Simulation summary

orthorhombic Co<sub>2</sub>CuNi [Imm2, #44] by vdW-DF-cx (remark: doubtful: it includes the strain energy of another functional's geometry) => ΔH<sub>f</sub> 0.1 eV atom⁻¹
B2 CoFe [Pm-3m] by AM05 => ΔH<sub>f</sub> 0.0 eV atom⁻¹
InAl5N6 [R32] by revPBE => ΔH<sub>f</sub> -0.8 eV atom⁻¹
orthorhombic CoPtRuSi<sub>6</sub> [Imm2, #44] by DFT-LDA (remark: doubtful: it includes the strain energy of another functional's geometry) => ΔH<sub>f</sub> -0.5 eV atom⁻¹
trigonal Al<sub>3</sub>As<sub>2</sub>P [P3m1, #156] by DFT (PBEsol) => ΔH<sub>f</sub> -0.5 eV atom⁻¹
Li2AgAl [F-43m] by DFT (PBEsol) => ΔH<sub>f</sub> -0.3 eV atom⁻¹
PtNi5Si3 [Amm2] by DFT-LDA (remark: doubtful: it includes the strain energy of another functional's geometry) => ΔH<sub>f</sub> -0.6 eV atom⁻¹
monoclinic S<sub>3</sub>SbSc [C2/m, #12] by DFT-LDA => ΔH<sub>f</sub> -1.2 eV atom⁻¹
WNbAlN3 [P-62m] by DFT (PBEsol) (remark: doubtful: it includes the strain energy of another functional's geometry) => ΔH<sub>f</sub> -0.8 eV atom⁻¹
CuAu-type In<sub>0.5</sub>Ga<sub>0.5</sub>As by DFT-LDA => ΔH<sub>f</sub> -0.2 eV atom⁻¹
GeBi2Sb2S7 [P3m1] by rVV10 => ΔH<sub>f</sub> -0.4 eV atom⁻¹
Cr3Ru3P2 [Pm] by DFT (PBE) (remark: doubtful: it includes the strain energy of another functional's geometry) => ΔH<sub>f</sub> -0.1 eV atom⁻¹
hexagonal SZn [P6<sub>3</sub>/mmc, #194] by DFT (r2SCAN) => ΔH<sub>f</sub> -0.7 eV atom⁻¹; vs experimental value: SZn (phase not stated): formation enthalpy -49.17 kcal/mol (298 K)
orthorhombic GeHf<sub>2</sub>O<sub>8</sub>Si [Imm2, #44] by DFT (PBE) => ΔH<sub>f</sub> -2.7 eV atom⁻¹
cubic ordered Sr<sub>0.5</sub>Ca<sub>0.5</sub>F<sub>2</sub> [Fd-3m, #227] by DFT-LDA => ΔH<sub>f</sub> -4.4 eV atom⁻¹
CuMg [Pm-3m] by optB88-vdW => ΔH<sub>f</sub> -0.1 eV atom⁻¹
tetragonal ordered TiGaSn<sub>0.5</sub>Ge<sub>0.5</sub> [P4mm, no. 99] by SevenNet-l3i5 (machine-learned potential) => ΔH<sub>f</sub> -0.4 eV atom⁻¹
orthorhombic AsGaInSb [Pmm2, #25] by DFT (PBE) => ΔH<sub>f</sub> -0.2 eV atom⁻¹
GaB2N2P [P3m1] by DFT-LDA (remark: doubtful: it includes the strain energy of another functional's geometry) => ΔH<sub>f</sub> -0.8 eV atom⁻¹
rhombohedral CoPdSi<sub>4</sub> [R-3m, #166] by PET-OMat-S (machine-learned potential) (remark: doubtful: it relaxed to a cell whose proportions differ from the given one's by over 8%) => ΔH<sub>f</sub> -0.3 eV atom⁻¹
orthorhombic In<sub>3</sub>La<sub>2</sub>PbSn<sub>2</sub> [Pmmm, #47] by PET-MAD-S 1.6 (machine-learned potential) => ΔH<sub>f</sub> -0.6 eV atom⁻¹
rock-salt NZr by optB88-vdW => ΔH<sub>f</sub> -2.1 eV atom⁻¹; vs experimental value: formation enthalpy -368.4 kJ/mol, or -1.909 eV/atom (298 K)
orthorhombic PdS<sub>2</sub> [Pbca, #61] by optB88-vdW => ΔH<sub>f</sub> -0.4 eV atom⁻¹; vs experimental value: formation enthalpy -81.2 kJ/mol (298 K)
RePt9 [P-6m2] by PET-OMat-S (machine-learned potential) => ΔH<sub>f</sub> 0.0 eV atom⁻¹
tetragonal B<sub>2</sub>TaZr [P4/mmm, #123] by DFT (PBEsol) => ΔH<sub>f</sub> -0.5 eV atom⁻¹
monoclinic As<sub>4</sub>BGaY<sub>2</sub> [Pm, #6] by PET-MAD-S 1.6 (machine-learned potential) => ΔH<sub>f</sub> -0.7 eV atom⁻¹
monoclinic AgAuK<sub>4</sub>P<sub>2</sub> [Cm, #8] by PET-MAD-S 1.6 (machine-learned potential) => ΔH<sub>f</sub> -0.5 eV atom⁻¹
orthorhombic CdO<sub>2</sub>Sn [Amm2, #38] by PBE+D3(BJ) => ΔH<sub>f</sub> -1.1 eV atom⁻¹
tetragonal ordered Ba<sub>0.5</sub>Ca<sub>0.5</sub>ZrO<sub>3</sub> [P4/mmm, no. 123] by DFT (PBE) (remark: doubtful: it includes the strain energy of another functional's geometry) => ΔH<sub>f</sub> -3.2 eV atom⁻¹
Pb4S2SeTe [C2/m] by MACE-MPA-0 (machine-learned potential) => ΔH<sub>f</sub> -0.5 eV atom⁻¹
orthorhombic FePtSr [Imma, #74] by PET-OMat-S (machine-learned potential) => ΔH<sub>f</sub> -0.3 eV atom⁻¹
CsCl-type SbSn by SCAN => ΔH<sub>f</sub> 0.2 eV atom⁻¹